1. an isolated pair of neutral Pd and Lu atoms, lowest electronic state found, the interaction energy over the bare nuclei's repulsion: scalar-relativistic r²SCAN (remark: not checked against measurements) interatomic screening function at 0.35 Å separation 0.0805, interatomic screening function at 0.4 Å separation 0.0628, interatomic screening function at 0.45 Å separation 0.0491, interatomic screening function at 0.5 Å separation 0.0382, interatomic screening function at 0.6 Å separation 0.0243, interatomic screening function at 0.7 Å separation 0.0160